GaF3(01-12) surface with one added formula unit of GaF3, reaction Ga* + 3 F* + Hhfac(g) → GaF2(hfac)(g) + HF(g) at the added Ga atom (originally bonded to 6 F), 2.01 nm² cell / RPBE//r2SCAN+rVV10 (remark: r2SCAN+rVV10 missed its lab check on which materials etch) / energy of the overall reaction per atom removed: 0.44 eV
SnClI2⁺ + I + 2e⁻ channel in electron ionization of gaseous SnClI3 / CCSD(T)//ωB97X-D3(BJ) (remark: not checked against measurements) / 0 K thermochemical limit for the reaction: 10.21 eV
the aqueous cleavage of the Ge-Si bond of GeH3-SiH3 (a cluster model of SiGe) by HF2⁻, 3 further explicit waters, etchant at 1 mol/L, direct path with no adduct / PBE0-D3(BJ)/SMD//B3LYP-D4 (remark: this method missed its lab check) / G(reactant complex) − G(separated reactants) at 25 °C: 27.2 kJ mol⁻¹ / Gibbs free energy of the transition state (Ge–F formation, Ge–Si cleavage and H transfer) relative to the separated reactants at 25 °C: 164.2 kJ mol⁻¹ / Gibbs free energy change from the separated reactants to the product complex at 25 °C: 34.7 kJ mol⁻¹
indium zinc oxide (amorphous, 2 In per 1 Zn), O atom (bonded to 4 In; 3.88 Å from the defect) at an O vacancy holding two H (charge +2; as one H on metal and a hydroxyl; the missing O was bonded to 2 In and 2 Zn; nearest metals In at 2.0 Å, Zn at 2.1 Å, In at 2.7 Å, Zn at 3.3 Å and Zn at 3.4 Å) / LAK on r2SCAN geometries (remark: such values missed their lab check; a learned potential made the glass; the sign means little, as η is near 1) / ¹⁷O C_Q: -1.97 MHz
monoclinic (P21/c) HfO2 with Ca on 6.25% of the cation sites and Mo on 6.25% of the cation sites, stress-free, one quasi-random Hf28Ca2Mo2O64 cell / PBEsol (remark: not checked against measurements) / direction-averaged optical permittivity: 5.23
isolated system of one neutral germanium atom and one neutral selenium atom, lowest electronic state found, relative to the separate atoms / scalar-relativistic LDA (remark: not checked against measurements) / two-body interaction energy at 2 Å separation: -6.096 eV
anatase TiO2(101) with 3.4 HCl per nm² adsorbed on the clean surface, 1.16 nm² cell / r2SCAN+rVV10 (remark: from a provisional projection) / mean ICOHP for H-O pairs where the added H binds to 1 O: -9.22 eV / average H–O ICOBI of added H atoms coordinated to 1 O: 0.76
nonpolar orthorhombic Pbcn HfO2 co-doped with 6.25 cat.% La and 6.25 cat.% Sc and charge-compensated by vacancies on 3.12% of the oxygen sites, stress-free, one quasi-random Hf28La2Sc2O62 cell / r2SCAN+rVV10 (remark: not checked against measurements) / pseudocubic lattice parameter, shortest axis: 4.952 angstrom / b_pc (a_pc ≤ b_pc ≤ c_pc): 5.217 angstrom / maximum pseudocubic lattice parameter: 5.657 angstrom
gas-phase dissociative electron attachment e⁻ + Co(CO)2(NO)(NCMe) → Co(CO)(NO)(NCMe)⁻ + CO, NCMe: acetonitrile / r2SCAN-D4//ωB97X-D3(BJ) (remark: not checked against measurements) / 0 K thermochemical limit for the reaction: 0.81 eV
aqueous cleavage of the Sb-O bond of Sb(OH)2-OSb(OH)2 (a cluster model of the native oxide of a III-V compound of Sb) by acid hydrolysis with H3O⁺, 3 further explicit waters, etchant at 1 mol/L, associative path / ωB97M-V/SMD//B3LYP-D4 (remark: this method missed its lab check; probably too high, as the hydronium must stay beside the bond) / maximum Gibbs energy rise from the reactants or any minimum to a later transition state at 25 °C: 26.1 kJ mol⁻¹ / log10 of the Eyring rate constant per bond (s⁻¹) at 25 °C and 1 M etchant: 8.2 / decimal logarithm of the second-order Eyring rate coefficient per bond in dm³ mol⁻¹ s⁻¹ at 25 °C and infinite dilution: 8.2
gallium nitride (P63mc), wurtzite structure, in shear on (0001) along [2-1-10], other stresses relaxed / r2SCAN / true shear stress τ at γ = 1.4%: 1.34 GPa / true shear stress τ at γ = 3.5%: 3.36 GPa / true shear stress τ at γ = 7%: 6.63 GPa / true shear stress τ at γ = 10.5%: 9.73 GPa / true shear stress τ at γ = 14%: 12.6 GPa / true shear stress τ at γ = 17.5%: 15.0 GPa
low-density non-crystalline InGaZnO4 (mass density 5.24 g/cm³), O atom (of a hydroxyl; neighbours Zn at 1.98 Å (which has 4 O), In at 2.15 Å (5 O), In at 2.31 Å (4 O); H at 0.967 Å; 0.97 Å from the defect) at interstitial H (charge -1; as a hydroxyl; nearest metals Zn at 2.5 Å, In at 2.7 Å, In at 2.7 Å, Zn at 3.1 Å and In at 3.3 Å) / HSE06 ΔSCF on r2SCAN geometries (remark: a learned potential made the glass; it may ionize in a larger cell; metals trap two of the electrons, and in HSE06 such forms are almost never as stable as charge +1; includes a lasting rearrangement of the glass; without the cell's charged background, about 0.2 eV higher per unit of positive charge) / core-electron binding energy shift ΔCEBE of O 1s from the O mean in the defect-free film: 1.06 eV
pentamolybdenum trisilicide (I4/mcm), (101)-oriented surface, outer planes as cut: Mo/Mo/Si/Mo at depths of 0.0/0.7/1.1/1.3 Å, axes: 9.7 × 9.7 × 4.9 Å / rev-vdW-DF2 (remark: not checked against measurements) / WF: 4.46 eV
CH2CHCC* → CHCHCC* + H* on Al/Rh-terminated RhAl(110) / RPBE//rev-vdW-DF2 (remark: not checked against measurements) / reaction energy with each species adsorbed separately: 0.19 eV
atomic hydrogen adsorbed on iridium (111) with fluorine preadsorbed at 7.8 atoms/nm², 1.03 nm² cell / RPBE//rev-vdW-DF2 (remark: the same calculation in rev-vdW-DF2 missed its lab check on clean surfaces) / formation energy referenced to gas-phase H2: -0.30 eV / adsorption energy penalty vs. the clean surface (positive = weaker binding): 0.08 eV
ZrCp(NMe2)3 adsorbed on a free monolayer of MoS2, coverage 0.72 per nm², intact / HSE06-D3//r2SCAN+rVV10 (remark: not checked against measurements) / adsorption energy E_ads (negative = exothermic): -1.08 eV
CNC(CH3)(O)NC adsorbed on Rh(111) / rev-vdW-DF2 / nearest-neighbour C_ads–Rh_surf distance: 2.04 angstrom / nearest-neighbour O_ads–Rh_surf distance: 2.00 angstrom / d_max(C-N) within the adsorbate: 1.54 angstrom / adsorbate C–C bond length: 1.52 angstrom / C–O bond length in the adsorbate: 1.37 angstrom
unpassivated silicon (100) in the p(2×2) tilted-dimer structure, C atom (in C2H6N; bonded to 3 H and N; 2.1 Å above the adsorbate-free surface's top heavy atom) of reacted Sn(NMe2)4 (split into C6H18N3Sn (on Si) and C2H6N (on Si)), coverage 0.85 per nm² / PBEsol ΔSCF on r2SCAN+rVV10 geometries (remark: not checked against measurements; other products may be lower) / XPS chemical shift of C 1s relative to carbon bonded to 3 H and N in gaseous tetrakis(dimethylamino)tin: -0.07 eV
Al(C2H5)Cl* dissociation to AlCl* + C2H5* on RuAl(100)-Al / optB88-vdW//rev-vdW-DF2 (remark: this method puts whole depositions too far uphill) / reaction energy with each species adsorbed separately: 0.25 eV
gas-phase reaction of Ir(acac)(CO)2 with BH3 to give IrH(CO)2 and BH2OC(CH3)(CHC(CH3)(O)) by ligand exchange, acac: acetylacetonate / r2SCAN-D4//ωB97X-D3(BJ) (remark: not checked against measurements) / enthalpy change of the reaction at 298 K: 12.9 kJ mol⁻¹
gas-phase dissociation RuCpMe⁺ → RuMe⁺ + Cp / ωB97M-V//ωB97X-D3(BJ) (remark: not checked against measurements; a ground state's spin is unsure) / 0 K dissociation energy: 4.46 eV
bare Cu(111), reaction HfCp(OMe)3 → Hf(OMe)3* + C5H5* (HfCp(OMe)3 = (cyclopentadienyl)trimethoxohafnium), 0.88 nm² cell / optB88-vdW//r2SCAN+rVV10 (remark: not checked against measurements) / reaction energy to the adsorbed products, relative to the separated reactants: -1.29 eV
intermediate of the gas-phase ligand exchange Cu(Me-amd) + BH3 → CuH + BH2N(C(CH3)(NCH3))(CH3), singlet, with both the old and the new bonds; Me-amd: N,N'-dimethylacetamidinate / ωB97M-V//ωB97X-D3(BJ) (remark: not checked against measurements) / enthalpy relative to the separated reactants at 298 K: -262.7 kJ mol⁻¹
a-HfO2 (6.7 OH/nm²), reaction SiMe3(NHSiMe3) → SiMe3* + NHSiMe3* (SiMe3(NHSiMe3) = hexamethyldisilazane), 1.19 nm² cell, gas at 10 Pa / transition-state theory on r2SCAN+rVV10 (remark: this method missed its lab check on sticking probabilities; one patch of a glass that a learned potential made; with estimated vibrations) / log10 of the frequency factor for reaction of the adsorbed molecule in s⁻¹ at 250 °C: 11.5 / log10 of the surface reaction rate constant relative to the adsorbed state, k in s⁻¹, T = 250 °C: -0.5
bare Ru(0001) slab, TiCl4 adsorbed, 1.01 nm² cell / r2SCAN+rVV10 / minimum Ti(molecule)–Ru(surface) distance: 2.19 angstrom / minimum Cl(molecule)–Ru(surface) distance: 2.50 angstrom / maximum adsorption-induced Ti–Cl bond stretching in the molecule: 14 % / sum of the Bader net atomic charges over the adsorbed molecule: -0.73 e
tantalum disilicide (P6222), interstitial F (F_i) diffusion / r2SCAN (remark: not checked against measurements) / migration barrier for 3D diffusion without ZPE correction: 0.60 eV / E_m (3D diffusion, with ZPE): 0.58 eV
aqueous conversion of [Hf(CO3)(OH)2(H2O)3] (pentagonal bipyramidal, singlet, ligand bound by 2 O) to [Hf(HCO3)(OH)3(H2O)2] (octahedral, singlet, ligand bound by 1 O, protonated at O), balanced by liquid water; ligand, in any protonation state: carbonate / LC-ωPBE-D3(BJ)/SMD//B3LYP-D4 with no outer waters (remark: not checked against measurements) / standard Gibbs free energy change at 25 °C: -3.9 kJ mol⁻¹
H2O/2OH defect from one additional water molecule in amorphous In-Ga-Zn-O (cation composition 2:1:1), at a site beside a void where it rests at charge 0 as two hydroxyls, with O bonded to Zn at 1.97 Å, Zn at 2.04 Å, Ga at 2.08 Å, and O bonded to Zn at 2.01 Å, In at 2.23 Å, In at 2.35 Å / HSE06 (remark: a learned potential made the glass; not checked against measurements, and a related check on crystals missed; one site in one model; includes a lasting rearrangement of the glass) / energy of two hydroxyls relative to the intact molecule: -1.08 eV
monoclinic ZrO2 (P21/c), P on Zr's site, with the pure elements as reservoirs / HSE06 (remark: a hybrid suits this metal reservoir poorly; not checked against measurements) / E_form (E_F at midgap): 5.99 eV / equilibrium charge state for a mid-gap Fermi level: 1 e / formation energy E_f of the defect with charge +1 for a Fermi level at the top of the valence band: 3.36 eV / formation energy E_f of the defect with charge -1 for a Fermi level at the top of the valence band: 9.96 eV
Ti(0001) bearing 5.1 terrace Cl per nm², etch step *TiCl3 + *Cl → TiCl4(g) (the Ti is an adatom, and takes Cl from the terrace), 1.19 nm² cell / transition-state theory on rev-vdW-DF2//r2SCAN+rVV10 (remark: not checked against measurements; its electronic state is in doubt; r2SCAN+rVV10's magnetism here may be an artefact; the products lie above the transition state) / log10 of the rate constant of the barrier-crossing step at 25 °C, with k in s⁻¹: 4.9 / log10 of the rate constant of the barrier-crossing step at 250 °C, with k in s⁻¹: 8.4 / log10 of the rate constant of the barrier-crossing step at 600 °C, with k in s⁻¹: 10.3
aluminum nitride, Ru atom occupying an Al lattice site (RuAl), net spin 1 μB at charge +2 and 0 μB at charge +1 / r2SCAN + one-dimensional multiphonon theory with HSE06 coupling (remark: other routes probably dominate; such values missed their lab check badly, and real capture can be far faster) / σ_p(T = 300 K) for direct multiphonon capture of a hole at a defect of charge +1: 3.9e-22 cm²
isolated system of one neutral arsenic atom and one neutral gold atom, lowest electronic state found, relative to the separate atoms / scalar-relativistic MP2 (remark: not checked against measurements) / two-body interaction energy at 1.8 Å separation: 1.992 eV / two-body interaction energy at 2 Å separation: -1.169 eV / two-body interaction energy at 2.2 Å separation: -2.098 eV